We ran r2SCAN+rVV10 on Ca3Co2O4Br2 (Immm) and found that its density is 4.49 g/cm3, its cohesive energy per atom is 5.01 eV per atom and its DOS at the Fermi level is 0.24 per eV per atom.

When Mn2TaAl intermetallic (Fm-3m, no. 225) is calculated with r2SCAN meta-GGA, the density is 9.10 g/cm3, the formation energy with respect to competing phases is 24 meV atom⁻¹, the cohesive energy per atom is 4.72 eV per atom and the DOS at the Fermi level is 0.55 per eV per atom.

We ran r2SCAN+rVV10 on rubidium silver iridium bromide (Rb2AgIrBr6) (R-3m, no. 166) and found that its density is 5.27 g/cm3, its formation energy with respect to competing phases is 14 meV atom⁻¹ and its cohesive energy per atom is 3.17 eV per atom.

When manganese niobium oxide (MnNbO4) (C2/m, no. 12) is calculated with r2SCAN+U, the density is 4.56 g/cm3. When MnNbO4 (rutile, P42/mnm) is measured, the density is 5.02 g/cm³ (293 K, pycnometry).

When rock-salt YP (Fm-3m, no. 225) is calculated with GGA-PBE, the density is 4.37 g/cm3, the formation energy with respect to competing phases is -382 meV atom⁻¹, the cohesive energy per atom is 5.50 eV per atom and the DOS at the Fermi level is 0.101 per eV per atom. In experiments on it, the density is 4.32 g/cm³ (X-ray) and the cohesive energy is 1051 kJ/mol (heats of formation).

When CsB2F7 (C2, no. 5) is calculated with GGA-PBE, the density is 2.51 g/cm3, the formation energy with respect to competing phases is 7 meV atom⁻¹ and the cohesive energy per atom is 5.08 eV per atom.

We ran GGA-PBE on thallium fluoride (TlF) (P63/mmc, no. 194) and found that its density is 8.07 g/cm3, its formation energy with respect to competing phases is 69 meV atom⁻¹ and its cohesive energy per atom is 3.25 eV per atom. When TlF (Pbcm) is measured, the density is 8.23 g/cm³ (277 K) and the cohesive energy is 582 kJ/mol (heats of formation).

We ran r2SCAN+U on Fe2MoO4 (Imma) and found that its density is 5.53 g/cm3 and its formation energy with respect to competing phases is 52 meV atom⁻¹.

When Li2MgTiO4 (I4/mmm) is calculated with r2SCAN meta-GGA, the density is 3.64 g/cm3, the formation energy with respect to competing phases is 95 meV atom⁻¹ and the cohesive energy per atom is 5.42 eV per atom.

We ran r2SCAN meta-GGA on RbCuS2 (Cmcm) and found that its density is 2.76 g/cm3, its formation energy with respect to competing phases is 63 meV atom⁻¹ and its cohesive energy per atom is 3.32 eV per atom.

We ran r2SCAN+rVV10 on barium magnesium phosphide (BaMg2P2) (P-3m1, no. 164) and found that its density is 3.31 g/cm3, its formation energy with respect to competing phases is -120 meV atom⁻¹ and its cohesive energy per atom is 3.72 eV per atom.

We ran r2SCAN+U on cobalt oxide (CoO2) (Ima2, no. 46) and found that its density is 2.56 g/cm3 and its formation energy with respect to competing phases is 383 meV atom⁻¹.

We ran r2SCAN+rVV10 on Li2SnO3 (C2/m) and found that its density is 5.09 g/cm3, its formation energy with respect to competing phases is 6 meV atom⁻¹ and its cohesive energy per atom is 4.65 eV per atom. In the lab, Li2SnO3 (β, C2/c) shows a density of 4.98 g/cm³ (single crystal, X-ray density, X-ray diffraction).

We ran r2SCAN meta-GGA on calcium oxide (CaO2) (Pnma, no. 62) and found that its density is 3.14 g/cm3, its formation energy with respect to competing phases is 83 meV atom⁻¹ and its cohesive energy per atom is 4.66 eV per atom. Measurements on CaO2 (I4/mmm) find a density of 3.23 g/cm³.

We ran r2SCAN meta-GGA on hafnium zirconium antimonide (HfZr4Sb4) (P-31m, no. 162) and found that its density is 8.59 g/cm3, its cohesive energy per atom is 5.09 eV per atom and its DOS at the Fermi level is 0.70 per eV per atom.

When AlB2-type GdB2 is calculated with GGA-PBE, the density is 7.99 g/cm3, the cohesive energy per atom is 5.87 eV per atom and the DOS at the Fermi level is 0.45 per eV per atom. As measured, it has a density of 7.92 g/cm³ (hexagonal).

We ran r2SCAN meta-GGA on CeOsGe (P4/nmm) and found that its density is 10.59 g/cm3, its formation energy with respect to competing phases is 52 meV atom⁻¹, its cohesive energy per atom is 5.87 eV per atom and its DOS at the Fermi level is 1.02 per eV per atom.

We ran r2SCAN meta-GGA on protactinium tungsten oxide (Pa2W2O11) (Cmm2, no. 35) and found that its density is 4.77 g/cm3 and its cohesive energy per atom is 6.89 eV per atom.

We ran r2SCAN meta-GGA on vanadium oxide (V6O13) (Fmmm, no. 69) and found that its density is 3.97 g/cm3, its formation energy with respect to competing phases is 11 meV atom⁻¹, its cohesive energy per atom is 6.00 eV per atom and its DOS at the Fermi level is 0.28 per eV per atom. Experimentally, V6O13 (C2/m) has a density of 3.92 g/cm³.

When Ba2BiO3I (P4/nmm, no. 129) is calculated with r2SCAN+rVV10, the density is 6.60 g/cm3, the formation energy with respect to competing phases is 82 meV atom⁻¹ and the cohesive energy per atom is 4.65 eV per atom.

We ran r2SCAN meta-GGA on MgAl2ZrN4 (R3m) and found that its density is 4.24 g/cm3, its formation energy with respect to competing phases is 63 meV atom⁻¹ and its cohesive energy per atom is 5.78 eV per atom.

We ran r2SCAN+rVV10 on Sb2O3 (Cmc21, no. 36) and found that its density is 5.63 g/cm3, its formation energy with respect to competing phases is 20 meV atom⁻¹ and its cohesive energy per atom is 4.26 eV per atom. As measured, Sb2O3 (phase not stated) has a density of 5670 kg/m³ (293 K) and a cohesive energy of 4.14 eV per atom (heats of formation).

When CaAl2Si2 (P-3m1) is calculated with r2SCAN meta-GGA, the density is 2.37 g/cm3, the cohesive energy per atom is 4.08 eV per atom and the DOS at the Fermi level is 0.09 per eV per atom.

We ran GGA-PBE on La2Cr3Au9 (P-4m2) and found that its density is 13.23 g/cm3, its cohesive energy per atom is 3.82 eV per atom and its DOS at the Fermi level is 0.61 per eV per atom.